Simulation summary

NH adsorbed on the Si-terminated CoSi2(111) surface pre-covered by 9.9 N nm⁻², periodic surface cell of 1.12 square nanometres / rev-vdW-DF2 (remark: the surface itself rearranges; the layer rearranges into a higher form than its reference, and a lower one may exist; may include a further rebuilding of the surface) / shortest N–Si bond length between adsorbate and surface: 1.79 Å / shortest N–Co bond length between adsorbate and surface: 2.06 Å / internal N-H bond length of the adsorbate: 1.02 Å